{"compound": "amorphous InGaZnO₄ with a low mass density of 5.24 g cm⁻³", "system": "In atom (bonded to 5 O; 3.38 Å from the defect) at interstitial H (charge +1; as a hydroxyl; nearest metals Zn at 2.5 Å, Zn at 2.5 Å, In at 2.8 Å, In at 2.8 Å and Ga at 2.9 Å)", "method": "HSE06 on r²SCAN geometries", "remark": "such values missed their lab check, which had only other elements; a learned potential made the glass; includes a lasting rearrangement of the glass; the sign means little, as η is near 1", "nuclear quadrupole interaction constant C_Q(¹¹⁵In) [MHz]": -213}
{"compound": "a-InGaZnO (In:Ga:Zn = 3:1:2)", "system": "In atom (bonded to 4 O; 3.35 Å from the defect) at interstitial H (charge -1; as H on metal; nearest metals In at 1.7 Å, Ga at 2.9 Å, In at 3.0 Å, In at 3.4 Å and In at 3.4 Å)", "method": "DFT (r2SCAN)", "remark": "such values missed their lab check, which had only other elements; a learned potential made the glass; usually not the lowest form at this charge; the sign means little, as η is near 1", "nuclear quadrupole interaction constant C_Q(¹¹⁵In) [MHz]": -275, "asymmetry ηQ of the quadrupole coupling tensor": 0.94}
{"compound": "amorphous In-Ga oxide (In:Ga = 3:1)", "system": "In atom (bonded to 6 O; to 5 O without the defect; 2.69 Å from the defect) at interstitial H (charge -1; as a hydroxyl; nearest metals In at 2.7 Å, In at 2.7 Å, In at 2.7 Å, In at 2.8 Å and In at 2.9 Å)", "method": "DFT (r2SCAN)", "remark": "such values missed their lab check, which had only other elements; a learned potential made the glass; it may ionize in a larger cell; metals trap two of the electrons, and in HSE06 such forms are almost never as stable as charge +1", "nuclear quadrupole interaction constant C_Q(¹¹⁵In) [MHz]": 102, "asymmetry ηQ of the quadrupole coupling tensor": 0.82}
{"compound": "amorphous In-Zn oxide (In:Zn = 5:1)", "system": "In atom (bonded to 6 O; 2.85 Å from the defect) at interstitial H (charge +1; as a hydroxyl; nearest metals In at 2.5 Å, In at 2.7 Å, In at 2.8 Å, In at 2.8 Å and In at 2.9 Å)", "method": "DFT (r2SCAN)", "remark": "such values missed their lab check, which had only other elements; a learned potential made the glass", "nuclear quadrupole interaction constant C_Q(¹¹⁵In) [MHz]": -219, "asymmetry ηQ of the quadrupole coupling tensor": 0.72}
{"compound": "a-InGaZnO (In:Ga:Zn = 3:1:1)", "system": "In atom (bonded to 6 O; 3.72 Å from the defect) at an O vacancy holding one H (charge +1; as H on metal; the missing O was bonded to 3 In; nearest metals In at 2.1 Å, In at 2.1 Å, In at 2.1 Å, Ga at 3.5 Å and In at 3.8 Å)", "method": "HSE06 on r²SCAN geometries", "remark": "such values missed their lab check, which had only other elements; a learned potential made the glass", "nuclear quadrupole interaction constant C_Q(¹¹⁵In) [MHz]": 226}
{"compound": "a-InGaZnO (In:Ga:Zn = 2:2:1)", "system": "In atom (bonded to 5 O at 2.02 to 2.29 Å), quenched, defect-free, sample ID 1", "method": "r²SCAN with semicore states", "remark": "such values missed their lab check, which had only other elements; a learned potential made the glass", "nuclear quadrupole interaction constant C_Q(¹¹⁵In) [MHz]": -200}
{"compound": "amorphous oxide of In and Ga in the atomic ratio 2:1", "system": "In atom (bonded to 6 O; 3.76 Å from the defect) at an O vacancy holding one H (charge -1; as H on metal; the missing O was bonded to 3 In and 1 Ga; nearest metals In at 1.7 Å, Ga at 2.2 Å, In at 2.2 Å, Ga at 2.5 Å and Ga at 3.5 Å)", "method": "DFT (r2SCAN)", "remark": "such values missed their lab check, which had only other elements; a learned potential made the glass; metals trap two of the electrons, and in HSE06 such forms are almost never as stable as charge +1", "nuclear quadrupole interaction constant C_Q(¹¹⁵In) [MHz]": 64, "asymmetry ηQ of the quadrupole coupling tensor": 0.71}
{"compound": "amorphous In2O3", "system": "In atom (bonded to 6 O; to 5 O without the defect; 3.79 Å from the defect) at interstitial H (charge -1; as a hydroxyl; nearest metals In at 2.3 Å, In at 2.6 Å, In at 2.7 Å, In at 2.8 Å and In at 3.0 Å)", "method": "DFT (r2SCAN)", "remark": "such values missed their lab check, which had only other elements; a learned potential made the glass; it may ionize in a larger cell; metals trap two of the electrons, and in HSE06 such forms are almost never as stable as charge +1; includes a lasting rearrangement of the glass", "nuclear quadrupole interaction constant C_Q(¹¹⁵In) [MHz]": 219, "asymmetry ηQ of the quadrupole coupling tensor": 0.74}
{"compound": "a-InGaZnO (In:Ga:Zn = 4:1:1)", "system": "In atom (bonded to 6 O; to 5 O without the defect; 2.18 Å from the defect) at an O vacancy (charge +2; the missing O was bonded to 4 In; nearest metals In at 2.2 Å, In at 2.2 Å, In at 2.7 Å, In at 3.4 Å and In at 3.7 Å)", "method": "LAK on r²SCAN geometries", "remark": "such values missed their lab check, which had only other elements; a learned potential made the glass; includes a lasting rearrangement of the glass", "nuclear quadrupole interaction constant C_Q(¹¹⁵In) [MHz]": 255}
{"compound": "a-InGaZnO (In:Ga:Zn = 1:4:1)", "system": "In atom (bonded to 5 O; 2.01 Å from the defect) at an O vacancy (charge 0; the missing O was bonded to 1 In and 2 Ga; nearest metals Ga at 1.6 Å, Ga at 1.7 Å, In at 2.0 Å, Ga at 3.0 Å and Ga at 3.3 Å)", "method": "LAK on r²SCAN geometries", "remark": "such values missed their lab check, which had only other elements; a learned potential made the glass; the sign means little, as η is near 1", "nuclear quadrupole interaction constant C_Q(¹¹⁵In) [MHz]": -174}
{"compound": "amorphous In-Ga-Zn oxide (In:Ga:Zn = 1:1:4)", "system": "In atom (with a share of the trapped electrons; neighbours O at 2.17, 2.19, 2.20 and 2.42 Å; nearest metal Ga at 3.16 Å; 1.92 Å from the defect) at an O vacancy (charge 0; the missing O was bonded to 1 In, 1 Ga and 1 Zn; nearest metals In at 1.9 Å, Zn at 2.0 Å, Ga at 2.0 Å, Zn at 3.2 Å and Zn at 3.3 Å)", "method": "DFT (r2SCAN)", "remark": "such values missed their lab check, which had only other elements; a learned potential made the glass; it may ionize in a larger cell; the sign means little, as η is near 1", "nuclear quadrupole interaction constant C_Q(¹¹⁵In) [MHz]": -136, "asymmetry ηQ of the quadrupole coupling tensor": 0.99}
{"compound": "a-InGaZnO (In:Ga:Zn = 2:3:1)", "system": "In atom (bonded to 5 O; 3.34 Å from the defect) at an O vacancy holding one H (charge +1; as H on metal; the missing O was bonded to 2 In and 1 Ga; nearest metals Ga at 1.7 Å, In at 2.1 Å, In at 3.3 Å, In at 3.5 Å and Ga at 3.6 Å)", "method": "HSE06 on r²SCAN geometries", "remark": "such values missed their lab check, which had only other elements; a learned potential made the glass", "nuclear quadrupole interaction constant C_Q(¹¹⁵In) [MHz]": 367}
{"compound": "amorphous oxide of In and Zn in the atomic ratio 1:2", "system": "In atom (bonded to 5 O at 2.11 to 2.19 Å), quenched, defect-free, sample ID 1", "method": "LAK on r²SCAN geometries", "remark": "such values missed their lab check, which had only other elements; a learned potential made the glass", "nuclear quadrupole interaction constant C_Q(¹¹⁵In) [MHz]": 208}
{"compound": "a-InGaZnO (In:Ga:Zn = 2:1:1)", "system": "In atom (bonded to 5 O; 3.98 Å from the defect) at an O vacancy holding one H (charge +1; as H on metal; the missing O was bonded to 3 In and 1 Zn; nearest metals Zn at 1.9 Å, In at 2.1 Å, In at 2.5 Å, In at 2.6 Å and Zn at 3.5 Å)", "method": "DFT (r2SCAN)", "remark": "such values missed their lab check, which had only other elements; a learned potential made the glass", "nuclear quadrupole interaction constant C_Q(¹¹⁵In) [MHz]": -168, "asymmetry ηQ of the quadrupole coupling tensor": 0.60}
{"compound": "a-InGaZnO (In:Ga:Zn = 10:1:1)", "system": "In atom (bonded to 5 O; 3.42 Å from the defect) at an O vacancy (charge +2; the missing O was bonded to 3 In; nearest metals In at 1.7 Å, In at 2.3 Å, In at 2.4 Å, In at 3.1 Å and In at 3.3 Å)", "method": "DFT (r2SCAN)", "remark": "such values missed their lab check, which had only other elements; a learned potential made the glass; includes a lasting rearrangement of the glass", "nuclear quadrupole interaction constant C_Q(¹¹⁵In) [MHz]": 132, "asymmetry ηQ of the quadrupole coupling tensor": 0.88}
{"compound": "amorphous oxide of In and Zn in the atomic ratio 1:5", "system": "In atom (bonded to 5 O at 2.13 to 2.30 Å), quenched, defect-free, sample ID 2", "method": "DFT (r2SCAN)", "remark": "such values missed their lab check, which had only other elements; a learned potential made the glass", "nuclear quadrupole interaction constant C_Q(¹¹⁵In) [MHz]": 237, "asymmetry ηQ of the quadrupole coupling tensor": 0.67}